DFT results

formula & symmetry & method & result & expt. \\
\hline
Ti$_5$V$_2$FeC$_8$ & No. 139 & r2SCAN & mass per unit volume 5.36 g/cm³; E$_{hull}$ (compound itself excluded from the hull) 141 meV per atom; cohesive energy 6.77 eV atom⁻¹; D(E$_F$) 0.28 per eV per atom & - \\
BaSrCu$_2$S$_3$ & No. 107 & r2SCAN & mass per unit volume 4.20 g/cm³; E$_{hull}$ (compound itself excluded from the hull) 162 meV per atom; cohesive energy 4.28 eV atom⁻¹ & - \\
cubic perovskite BaCoO$_3$ & - & r2SCAN & shear modulus G 76 GPa; Young's modulus of elasticity 194 GPa & - \\
BaAg & No. 63 & r2SCAN & mass per unit volume 5.59 g/cm³; cohesive energy 2.71 eV atom⁻¹; D(E$_F$) 0.753 per eV per atom & BaAg (FeB type, Pnma): density 5.68 g/cm³ (X-ray diffraction) \\
MnNi$_4$Be$_2$Ga & No. 123 & r2SCAN & formation energy from the elements -0.4 eV atom⁻¹ & - \\
tetragonal ReFeAcSrO6 & P4/mmm, No. 123 & r²SCAN+U & formation energy from the elements -2.6 eV atom⁻¹ & - \\
Ca$_7$Cd$_{25}$Al$_{16}$As$_{16}$S$_{32}$ & No. 160 & r²SCAN+rVV10 & bulk modulus B 65 GPa & - \\
Zn$_2$AuInO$_4$ & No. 187 & r2SCAN & volume 13 A^3/atom & - \\